DFT results

Y/Nb co-substituted Pca2₁ HfO2 (Y on 6.25% of cation sites, Nb on 6.25% of cation sites) ((001) thin film under +2% epitaxial strain, equal biaxial, one Hf28Y2Nb2O64 SQS supercell, single-domain, Cartesian 1 along the longest lattice vector of the polar cell, 3 along +P with fluorite as the zero of polarization) was studied in LDA (remark: not checked against measurements), where its C44 equals 89 GPa, its C55 equals 82 GPa and its C66 equals 117 GPa. Within PBEsol, Ti-substituted Pca2₁ Hf0.5Zr0.5O2, 6.25% of cation sites ((111) thin film under -3% epitaxial strain, equal biaxial, one Hf15Zr15Ti2O64 SQS supercell, single-domain, Cartesian 1 along the longest lattice vector of the polar cell, 3 along +P with fluorite as the zero of polarization) (remark: not checked against measurements) is found to have a C44 of 87 GPa, a C55 of 97 GPa and a C66 of 136 GPa. polar orthorhombic (Pca21) ZrO2 with Si on 6.25% of the cation sites (stress-free, one quasi-random Zr30Si2O64 cell, single domain, axis 1 the long one and 3 along the polarization as counted from fluorite) was studied in r2SCAN+rVV10 (remark: not checked against measurements), where its C44 equals 77 GPa, its C55 equals 34 GPa and its C66 equals 86 GPa. Hf0.5Zr0.5O2 (Pca2₁) ((011) thin film under +1% epitaxial strain, equal biaxial, one Hf16Zr16O64 SQS supercell, single-domain, Cartesian 1 along the longest lattice vector of the polar cell, 3 along +P with fluorite as the zero of polarization) was studied in r2SCAN+rVV10 (remark: not checked against measurements), where its C44 equals 92 GPa, its C55 equals 87 GPa and its C66 equals 128 GPa. Within LDA, gadolinium-doped ZrO2 in the polar Pca2_1 phase, Gd on 12.5% of cation sites with compensating V_O on 3.12% of O sites ((001) thin film under 0% epitaxial strain, equal biaxial, one Zr28Gd4O62 SQS supercell, single-domain, Cartesian 1 along the longest lattice vector of the polar cell, 3 along +P with fluorite as the zero of polarization) (remark: not checked against measurements; a more distorted form of the stress-free polar phase is lower) is found to have a C44 of 65 GPa, a C55 of 64 GPa and a C66 of 96 GPa. Within HSE06, polar orthorhombic (Pca21) Hf0.5Zr0.5O2 with N on 1.56% of the anion sites and F on 1.56% of the anion sites (stress-free, one quasi-random Hf16Zr16O62NF cell, single domain, axis 1 the long one and 3 along the polarization as counted from fluorite) (remark: not checked against measurements) is found to have a C44 of 93 GPa, a C55 of 87 GPa and a C66 of 127 GPa. Within r2SCAN, strontium-doped HfO2 in the polar Pca2_1 phase, Sr on 6.25% of cation sites with compensating V_O on 3.12% of O sites ((111) thin film under +2% epitaxial strain, equal biaxial, one Hf30Sr2O62 SQS supercell, single-domain, Cartesian 1 along the longest lattice vector of the polar cell, 3 along +P with fluorite as the zero of polarization) (remark: not checked against measurements; the polar phase is strongly distorted) is found to have a C44 of 71 GPa, a C55 of 45 GPa and a C66 of 48 GPa. scandium-doped Hf0.5Zr0.5O2 in the polar Pca2_1 phase, Sc on 12.5% of cation sites with compensating V_O on 3.12% of O sites ((001) thin film under +2% epitaxial strain, equal biaxial, one Hf14Zr14Sc4O62 SQS supercell, single-domain, Cartesian 1 along the longest lattice vector of the polar cell, 3 along +P with fluorite as the zero of polarization) was studied in r2SCAN (remark: not checked against measurements; the polar phase is strongly distorted), where its C44 equals 69 GPa, its C55 equals 33 GPa and its C66 equals 72 GPa. Within r2SCAN+rVV10, polar orthorhombic (Pca21) ZrO2 with Lu on 6.25% of the cation sites and compensating vacancies on 1.56% of the O sites ((001) film at -2% biaxial strain, one quasi-random Zr30Lu2O63 cell, single domain, axis 1 the long one and 3 along the polarization as counted from fluorite) (remark: not checked against measurements) is found to have a C44 of 85 GPa, a C55 of 89 GPa and a C66 of 130 GPa. Al/Ta co-substituted Pca2₁ Hf0.5Zr0.5O2 (Al on 6.25% of cation sites, Ta on 6.25% of cation sites) ((001) thin film under -2% epitaxial strain, equal biaxial, one Hf14Zr14Al2Ta2O64 SQS supercell, single-domain, Cartesian 1 along the longest lattice vector of the polar cell, 3 along +P with fluorite as the zero of polarization) was studied in r2SCAN (remark: not checked against measurements), where its C44 equals 92 GPa, its C55 equals 93 GPa and its C66 equals 130 GPa. yttrium-doped Hf0.5Zr0.5O2 in the polar Pca2_1 phase, Y on 12.5% of cation sites with compensating V_O on 3.12% of O sites ((001) thin film under 0% epitaxial strain, equal biaxial, one Hf14Zr14Y4O62 SQS supercell, single-domain, Cartesian 1 along the longest lattice vector of the polar cell, 3 along +P with fluorite as the zero of polarization) was studied in r2SCAN+rVV10 (remark: not checked against measurements), where its C44 equals 76 GPa, its C55 equals 64 GPa and its C66 equals 101 GPa. Within PBEsol, polar orthorhombic (Pca21) HfO2 with Nd on 6.25% of the cation sites and compensating vacancies on 1.56% of the O sites ((001) film at +2% biaxial strain, one quasi-random Hf30Nd2O63 cell, single domain, axis 1 the long one and 3 along the polarization as counted from fluorite) (remark: not checked against measurements) is found to have a C44 of 80 GPa, a C55 of 57 GPa and a C66 of 94 GPa.